We ran HSE06 on a (010)-oriented rhombohedral SnGeSeTe surface (R3m, #160) (8.4 Å thick film) and found that its electron affinity is 3.9 eV.
When orthorhombic InAl3Sb4 (Pmm2, #25) is calculated with PBE, the bulk elastic modulus is 46 GPa.
When the (0001) surface of α-Ga2O3 (R-3c) (6.8 Å film) is calculated with PBE+D3(BJ), the calculated Eg^dir is 2.894 eV. Measurements on bulk Ga2O3 (α (corundum), R-3c) find a smallest direct gap of 5.3 eV.
We ran r²SCAN on a (110)-oriented inverse Heusler Mn2RuSi surface (4.0 Å thick film) (remark: doubtful: it includes the strain energy of another functional's geometry) and found that its surface energy is 1.9 J/m².